Calculated properties

m-ZrO$_2$, Hf on the Zr site complexed with Ta on the Zr site (HfZr–TaZr), charge 0, spin 1/2, about C1 symmetry, nucleus: Zr with 7 O at 2.05 to 2.29 Å, 3.44 Å from the atom with the most spin / r2SCAN on HSE06 geometries (remark: hardly checked against measurements for such a metal; the isotropic part is numerically unsure by about 3 MHz; the isotropic part lacks core polarization; in a test radical the isotropic part was over 25% off the all-electron value) / isotropic hyperfine parameter a for zirconium-91 -10.7 MHz
cubic Y$_2$O$_3$, Si on the Y site complexed with an O monovacancy (SiY–VO), q = -3, 6-fold coordinated Y site, host Y–O bond lengths 2.25–2.33 Å / DFT-r2SCAN (remark: such values missed their lab check) / initial-state O 1s core-level binding energy shift relative to the pristine crystal for an atom 3.8 Å from the defect center -1.34 eV / initial-state O 1s BE shift vs. the perfect crystal (avg. of 2 atoms, 3.9 Å from defect center) -0.89 eV
amorphous In-Ga-Zn oxide (In:Ga:Zn = 2:3:1), O atom (bonded to 3 In and 1 Ga; 2.48 Å from the defect) at interstitial H (charge -1; as H on metal; nearest metals Ga at 1.7 Å, In at 2.2 Å, Ga at 2.8 Å, Zn at 2.9 Å and In at 3.0 Å) / DFT-r2SCAN (remark: such values missed their lab check; a learned potential made the glass; usually not the lowest form at this charge; includes a lasting rearrangement of the glass; the sign means little, as η is near 1) / ¹⁷O quadrupole coupling C_Q (eQV_zz/h) -2.19 MHz / asymmetry η$_Q$ of the quadrupole coupling tensor 0.90
a-InZnO (In:Zn = 1:5), O atom (bonded to 1 In and 3 Zn; 2.93 Å from the defect) at interstitial H (charge -1; as H on metal; nearest metals Zn at 1.6 Å, In at 1.9 Å, Zn at 2.2 Å, Zn at 3.1 Å and In at 3.2 Å) / LAK on r2SCAN geometries (remark: such values missed their lab check; a learned potential made the glass; usually not the lowest form at this charge; includes a lasting rearrangement of the glass) / ¹⁷O quadrupole coupling C_Q (eQV_zz/h) 2.95 MHz
diamond-cubic Ge [Fd-3m], Bi on Ge's site next to N on Ge's site, at the measured lattice, charge 0, C3v symmetry, local vibrational mode: the only one, 2-fold degenerate / DFT-r2SCAN / harmonic wavenumber shift Δν for ¹⁵N-for-¹⁴N substitution at the defect's nitrogen atom -17.1 cm^-1
the gas-phase ligand exchange GaF3 + BBr3 → GaBrF2 + BBr2F / ωB97X-D3(BJ) / reaction entropy change ΔS at 298 K and a pressure of 1 bar 18.0 J/(mol K) / ZPE contribution to the enthalpy of reaction 2.3 kJ mol⁻¹
wurtzite AlN [P63mc], Li on Al's site next to a vacancy of N, charge -1 / DFT-r2SCAN (remark: the vacancy's electrons may be shared out unevenly) / mean net Bader charge of 2 aluminum atoms located 2.4 Å from the center of the defect (algebraically lower of 2 site types there) 1.83 e / net Bader charge of one aluminum atom located 2.4 Å from the center of the defect, for the higher-valued of 2 kinds of site there 1.93 e / q$_{Bader}$(N) averaged over 3 atoms 2.5 Å from the defect center -2.35 e / Q_N (Bader, single atom at r = 2.9 Å from the defect centre) -2.40 e / q$_{Bader}$(Al) averaged over 4 atoms 3.2 Å from the defect center 2.40 e / q$_{Bader}$(N) averaged over 2 atoms 3.2 Å from the defect center -2.40 e
anatase TiO$_2$ [I4$_1$/amd], Mn on the Ti site (MnTi), net spin moment: 4 μB for charge -1, 5 μB for charge -2 / DFT-r2SCAN (remark: one charge would lose its carrier to a band; from an extrapolated curve; such values missed their lab check) / Franck–Condon energy E$_{FC}$ in final charge state -2, from the ground-state geometry of initial charge state -1 0.81 eV / Huang–Rhys factor on the q = -2 potential energy surface, starting from the q = -1 structure 21
dissociation of adsorbed Hf(NH)Br$_3$ into adsorbed Hf(NH)Br$_2$ and Br on the Hf/N-terminated HfN(100) surface / optB88-vdW//rev-vdW-DF2 (remark: this method puts whole depositions too far uphill) / energy of reaction with all species adsorbed separately 0.61 eV
H$_2$O adsorbed on Ir(211) precovered with 1.6 hfac per nm², 1.82 nm² cell, hfac: hexafluoroacetylacetonate / r2SCAN+rVV10//rev-vdW-DF2 (remark: the same calculation in rev-vdW-DF2 missed its lab check on clean surfaces) / ΔE$_{ads}$ (negative for stable adsorption) -1.32 eV
SiO$_2$ on 4H-SiC(0001) and (000-1) (model 3), Si atom (bonded to 4 C at 1.87 to 1.90 Å; 5.8 Å from the defect's centre; 6.4 Å into the 4H-SiC from the interface at the C face (000-1) of 4H-SiC) at interstitial H (charge +1; 4.5 Å into the 4H-SiC from the interface at the Si face (0001) of 4H-SiC) in a stack / r2SCAN ΔSCF on HSE06 geometries (remark: atoms' shifts narrowly missed their lab check; one small model of the interface; the frozen core made Si's shifts 12% too large in test molecules) / Si 2p core-level shift (CLS) referenced to the average binding energy inside the 4H-SiC with the defect absent 0.25 eV
the reaction Rh(EtCp)(chd)* → Rh(cyclo[C(CHCH3)CHCHCHCH])(chd)* + H* on Rh(111) precovered with 7.6 CO per nm², 1.57 nm² cell, chd: 1,3-cyclohexadiene / optB88-vdW//rev-vdW-DF2 (remark: the same calculation in rev-vdW-DF2 missed its lab check on clean surfaces' barriers; any barrier to entering the layer is left out) / transition-state energy referenced to the vapour-phase reactant -1.64 eV